DFT results

Hf$_{2}$ON$_{2}$ in P1, triclinic was studied in r²SCAN, where its volume equals 12.7 Å³/atom. calcite-type chromium(III) borate (temperature: 300, grain: 20) was studied in Boltzmann equation in r2SCAN+U, where its mean width of the phonons, as a share of their frequency, at 300 K by the Boltzmann equation in r2SCAN+U equals 0.53 % and its share of the lattice thermal conductivity that is tunnelling between modes at 300 K by the Boltzmann equation in r2SCAN+U equals 0.71 %.